monoclinic AlRuO4 (P2_1/c, No. 14); PBEsol+SOC; magnetic moment 0.11 μB/atom
cubic MnSn3O (Pm-3m, No. 221); PBEsol+SOC; magnetic moment 0.84 μB/atom
rhombohedral Ni2PdCo (R3m, No. 160), under biaxial strain of +2.4% in the (0001) plane; LDA; magnetic moment 0.84 μB/atom
CsErS2 (R-3m), -2.4% biaxial strain in the (0001) plane; LDA+U; magnetic moment 0.75 μB/atom
tetragonal CoTi2H2 (I4/mmm, No. 139); MS-PBEl; magnetic moment 0.20 μB/atom
cubic InCo2Ti (Fm-3m, No. 225), keeping the HfCo2In lattice; r2SCAN (remark: doubtful); magnetic moment 0.36 μB/atom
hexagonal titanium arsenide (TiAs) (P-6m2, No. 187), -3% biaxial strain in (0001), no Poisson relaxation; HSE06; magnetic moment 0.45 μB/atom
WCu5 (R32), on the lattice of WPt5; HSE06; magnetic moment 0.37 μB/atom
orthorhombic manganese telluride (MnTe) (Cmc2_1, No. 36), uniaxial [100] strain of +0.8%; PBEsol+SOC; magnetic moment 0.00 μB/atom
trigonal SnOs2MnSc2 (P-3m1, No. 164); r2SCAN; magnetic moment 0.51 μB/atom
cubic IrFe3 (Pm-3n, No. 223); PBEsol; magnetic moment 1.91 μB/atom
NbCoMo4 (Cmmm), on the lattice of NbWMo4; TM; magnetic moment 0.35 μB/atom
orthorhombic Co3FeB2 (Fmm2, No. 42); SCAN; magnetic moment 1.09 μB/atom
perovskite RuYO3, under biaxial strain of +2.4% in the (010) plane; HSE06; magnetic moment 0.20 μB/atom
L12 FePt3 (Pm-3m), +0.8% biaxial strain in the (001) plane; r2SCAN (remark: not the ground state); magnetic moment 1.19 μB/atom [lab value: unstrained FePt3 (disordered, Fm-3m): saturation moment per atom = 1 μB (disordered by plastic deformation, 24.9 at.% Fe)]
rhombohedral potassium hexafluororuthenate(V) (KRuF6) (R-3, No. 148); PBEsol; magnetic moment 0.38 μB/atom